Calculated properties

We ran r²SCAN on rhombohedral LaSc2Ir9 in R-3m, no. 166 and found that its mean ε2 over 800–2500 nm (interband only, no Drude term) is 65.

We ran r²SCAN on orthorhombic V3CrIr4 in Cmmm, no. 65 and found that its mean ε2 over 800–2500 nm (interband only, no Drude term) is 49.

We ran r²SCAN on NiGeAs in Pmn21 and found that its mean ε2 over 800–2500 nm (interband only, no Drude term) is 21.

We ran r2SCAN+rVV10 on La2Tc2Br in P63/mmc and found that its mean ε2 over 800–2500 nm (interband only, no Drude term) is 22.

We ran r²SCAN on CoInGa2 in Cmcm and found that its mean ε2 over 800–2500 nm (interband only, no Drude term) is 28.

We ran r²SCAN on tetragonal CaHfNbIr2 in I-4m2, no. 119 and found that its mean ε2 over 800–2500 nm (interband only, no Drude term) is 29.

We ran r²SCAN on Ta5N6 in P63/mcm and found that its mean ε2 over 800–2500 nm (interband only, no Drude term) is 14.

We ran r2SCAN+rVV10 on hexagonal Y2AsTe in P63/mmc, no. 194 and found that its mean ε2 over 800–2500 nm (interband only, no Drude term) is 3.1.